* Cu2Te3 (C2/m, #12): r²SCAN, from the Fermi surface average plasma frequency 4.03 eV
* MgPt5Be4 (P4/mmm): r²SCAN, from the Fermi surface average plasma frequency 6.36 eV
* La3Bi2Se (Immm, #71): r²SCAN, from the Fermi surface average plasma frequency 3.09 eV
* BaSr (Cmmm, #65): r²SCAN, from the Fermi surface average plasma frequency 2.10 eV
* LaTa4O12 (Im-3m): r²SCAN, from the Fermi surface average plasma frequency 0.54 eV
* ScHf4TaGe4 (Pm, #6): r²SCAN, from the Fermi surface average plasma frequency 3.34 eV
* SrRh4Si3 (P4/mmm, #123): r²SCAN, from the Fermi surface average plasma frequency 4.26 eV
* Ti2C (Fd-3m): r²SCAN, from the Fermi surface average plasma frequency 2.64 eV
* ScMo (P4/nmm, #129): r²SCAN, from the Fermi surface average plasma frequency 3.89 eV
* Ba5SnI5 (C2/m, #12): r²SCAN, from the Fermi surface average plasma frequency 1.84 eV
* MoTc (Pm-3m, #221): r²SCAN, from the Fermi surface average plasma frequency 8.79 eV
* Pt3Au2 (R-3m): r²SCAN, from the Fermi surface average plasma frequency 6.19 eV
* Nb2Te (C2/m, #12): r²SCAN, from the Fermi surface average plasma frequency 2.15 eV
* Y2Zn3 (Immm): r²SCAN, from the Fermi surface average plasma frequency 4.15 eV
* LiZn3Se4 (I-42m, #121): r²SCAN+rVV10, from the Fermi surface average plasma frequency 2.89 eV
* Nb3Te2 (I4/mmm): r²SCAN+rVV10, from the Fermi surface average plasma frequency 4.13 eV